First-principles data

At the LDA level, Ti₂SiGe (space group No. 12) shows an electronic density of states near the Fermi level (within about 0.4 eV) of 0.658 states/eV per atom.

At the PBE level, the neutral O interstitial in HfC (space group No. 139) (32-atom simulation cell, -0.8% equibiaxial strain parallel to (001)) shows an electronic density of states near the Fermi level (within about 0.4 eV) of 0.140 states/eV per atom.

According to PBEsol, B replacing Si in SnGeSi (space group No. 164) (1 of 8 replaced) has an electronic density of states near the Fermi level (within about 0.4 eV) of 0.125 states/eV per atom.

At the r2SCAN+rVV10 level, Hf replacing Ta (6-fold site) in Ta₂VN₃ (space group No. 174) (16.7% Hf-doped) shows an electronic density of states near the Fermi level (within about 0.4 eV) of 0.163 states/eV per atom.